AlZnCuAgS$_4$ (space group I-4, #82), wavelength: 1064, thickness: 10; r²SCAN+rVV10, for the best-conducting or the mean polarisation; lowest plasmon energy (best-conducting or mean polarization): 1.45 eV
Ca2YC6 (space group C2/m); DFT (r2SCAN); crystal density: 2.97 g/cm^3; cohesive energy: 6.21 eV atom⁻¹; total density of states (TDOS) at E$_F$: 0.149 per eV per atom
barium tungsten rhenium nitride BaWRe$_2$N$_6$ (space group Amm2, #38); DFT (r2SCAN); volume: 14 Å³/atom
CuTeCl5 (space group C2); r²SCAN+U+rVV10; net magnetic moment μ: 0.0 Bohr magnetons per atom
cobalt nickel boride Co$_2$NiB (space group Pnma, #62), (121) slab; DFT (r2SCAN); surface energy per unit area: 2.6 J/m2
indium hafnium oxide In$_8$Hf$_2$O$_{15}$ (space group C2/c, #15); DFT (r2SCAN); bulk elastic modulus: 163 GPa
barium hafnium nitride BaHfN$_2$ (space group P4/nmm, #129); hybrid DFT (HSE06); BTE-calculated κ$_{latt}$ in the direction of easiest heat flow at 300 K (DFT-HSE06): 7.16 W m⁻¹ K⁻¹
ErMg2SeS2 (space group P-3m1); DFT (r2SCAN); bulk elastic modulus: 82 GPa
ThMo6Se2S6 (space group R-3), temperature: 300; Boltzmann equation in r²SCAN; κ$_l$,avg at T = 300 K (r²SCAN): 3.47 W m⁻¹ K⁻¹; lowest directional κ$_L$ at 300 K (r2SCAN, phonon BTE): 3.17 W m⁻¹ K⁻¹; ratio of maximum to minimum directional lattice thermal conductivity at 300 K from the Boltzmann transport equation with the r2SCAN functional: 1.28; mean phonon Γ/ω (r2SCAN, 300 K): 0.9 %; relative coherence contribution to the lattice thermal conductivity at 300 K (BTE, r2SCAN): 3.59 %
Ag2GaAlO4 (space group P-3m1); PBEsol, with the gap widened to HSE06's; ion-clamped dielectric constant (E$_g$ increased to the HSE06 value): 5.2; static permittivity ε$_s$ (HSE06-corrected band gap): 10.1
yttrium magnesium boride YMgB$_4$ (space group Cmmm, #65); DFT (r2SCAN); theoretical VBM–CBM gap: 0.0 eV
InGeSe (space group R-3m, #166); AMSET without the carriers' screening of phonons (r²SCAN's bands fitted to HSE06's, with spin-orbit coupling); electron mobility at 600 K (AMSET): 786 cm² V⁻¹ s⁻¹; Seebeck coefficient calculated with AMSET at 600 K and an electron concentration of 10¹⁹ cm⁻³: -110 μV K⁻¹; second-best-axis μ$_n$ at 600 K computed with AMSET: 785 cm² V⁻¹ s⁻¹; polar optical phonon scattering rate of electrons in the pure crystal at 600 K: 22.7 per ps; Fröhlich scattering fraction for electrons in the impurity-free crystal at 600 K: 94 %; electrical conductivity at an electron concentration of 10¹⁹ cm⁻³ and 600 K (AMSET): 657 S/cm
ordered Ge$_{0.25}$Si$_{0.75}$C (space group I-42m, #121); DFT (r2SCAN); volume: 11 Å³/atom
CdGe$_6$Te$_7$ (space group R3m, #160); Boltzmann equation in r²SCAN+rVV10; relative coherence contribution to the lattice thermal conductivity at 300 K (BTE, r2SCAN): 20.00 %; ratio of maximum to minimum directional lattice thermal conductivity at 300 K from the Boltzmann transport equation with the r2SCAN functional: 2.68; lowest directional κ$_L$ at 300 K (r2SCAN, phonon BTE): 0.63 W m⁻¹ K⁻¹; r2SCAN BTE mode-averaged phonon linewidth normalized by frequency at 300 K: 2.70 %; average κ$_L$ at 300 K (BTE, r2SCAN): 1.34 W m⁻¹ K⁻¹
thallium calcium selenide Tl$_2$CaSe$_2$ (space group R-3m, #166), temperature: 600, bands: hse06, carriers: electrons, doping: 19; AMSET without the carriers' screening of phonons (r²SCAN's bands fitted to HSE06's, with spin-orbit coupling); Seebeck coefficient calculated with AMSET at 600 K and an electron concentration of 10¹⁹ cm⁻³: -482 μV K⁻¹; maximum n-type power factor at 600 K (AMSET): 9.6 μW/(cm K²); (S²σ)_max along the best-performing axis (n-type, T = 600 K, AMSET): 9.7 μW/(cm K²); ratio of the maximum n-type power factor along the best axis to the worst-axis power factor at the same carrier concentration (AMSET, 600 K): 1.0; maximum figure of merit zT under electron doping at 600 K using an assumed lattice thermal conductivity: 0.44
tantalum tungsten silicide Ta$_2$W$_3$Si$_{10}$ (space group C2/m, #12), (101) slab; DFT (r2SCAN); work function Φ: 4.8 eV